Computed values

PET-MAD-S 1.6 (machine-learned potential) predicts that L12 ZrRh3 [Pm-3m] (+3.6% biaxial strain in the (111) plane) (remark: without LO-TO splitting) has a highest Γ-point phonon frequency of 201 1/cm.
r2SCAN+SOC gives La3YIn2Se3S3 [Cm] an E_form of -1.76 eV/atom.
HSE06 predicts that ScIrGa5 [P4/mmm] (remark: without LO-TO splitting) has a highest Γ-point phonon frequency of 259 1/cm.
HSE06 gives NiAs-type MgSe (+2% equibiaxial strain in (0001)) a calculated bandgap of 3.07 eV. When unstrained MgSe (zincblende, F-43m) is measured, the band gap is 4.0 eV.
TPSSh predicts that Ca3N2 [P-3m1] (-1.2% equibiaxial strain in (10-10)) has a calculated lowest direct bandgap of 2.588 eV, a strain energy per atom of 0.778 meV/atom and an average in-plane stress (tensile positive) of -0.499 GPa. In the lab, unstrained Ca3N2 (α, anti-bixbyite, Ia-3) shows a band gap of 1.55 eV.
SevenNet-l3i5 (machine-learned potential) gives CsAg2YCl6 [R-3] a stiffness matrix element C44 of 3.40 GPa, a Poisson's ratio (Voigt–Reuss–Hill average) of 0.366, a polycrystalline P-wave velocity of 2.435 km s⁻¹, a transverse elastic wave velocity in the polycrystal of 1.120 km s⁻¹ and a Debye temperature (elastic) of 114.5 K.
PBEsol predicts that Cd2Mg3ZnS6 [P1] has a mean atomic volume of 22.6 Å³ per atom.
r2SCAN predicts that LaTaN2O [Pmc21] has a mean atomic volume of 13.3 Å³ per atom.
HSE06 predicts that ZnAl2Se4 [I-42m] (+2% biaxial strain in the (110) plane) has a calculated lowest direct bandgap of 2.789 eV, a strain energy per atom of 6.009 meV/atom and an average in-plane stress (tensile positive) of 1.925 GPa. When unstrained ZnAl2Se4 (I-4) is measured, the band gap is 3.68 eV (single crystal, 10 K, direct, from A exciton series limit, E||c, excitonic reflection spectra).
HSE12 predicts that VAgGa [P4/nmm] has a DOS within ~0.2 eV of EF of 0.285 states/eV per atom.
r2SCAN+rVV10 gives ordered In0.5Ga0.5S0.5Te0.5 [P-3m1] (-1.5% (0001) biaxial strain, out-of-plane dimension fixed) (remark: doubtful: the gap is so narrow that the bands may be crossed or inverted) a calculated bandgap of 0.06 eV.
r2SCAN gives FrTl2NbS4 [I-42m] (+1.6% uniaxial strain along [110], other dimensions held) (remark: without LO-TO splitting) a highest Γ-point phonon frequency of 416 1/cm.
HSE06 predicts that CdGaAlSSe3 [P1] (-1% equibiaxial strain in (001)) has a maximum distance from Cd to its first-shell neighbors of 2.649 Å and a strain perpendicular to the (001) plane of 1.099 %.
PBEsol predicts that Ta4CuAu2 [Cmmm] has a DOS within ~0.2 eV of EF of 0.759 states/eV per atom, an isotropic shear modulus μ (Hill approximation) of 95.68 GPa, a Young's modulus (Voigt–Reuss–Hill average) of 250.3 GPa, a Poisson's ratio (Voigt–Reuss–Hill average) of 0.308, a polycrystalline P-wave velocity of 4.509 km s⁻¹ and a transverse elastic wave velocity in the polycrystal of 2.374 km s⁻¹.
LDA predicts that ScAuS2 [P3m1] (remark: doubtful: it includes the strain energy of another functional's geometry) has an E_form of -1.15 eV/atom.
r2SCAN gives Gd3ScS [Pm-3m] a net spin moment of 4.92 μB per atom.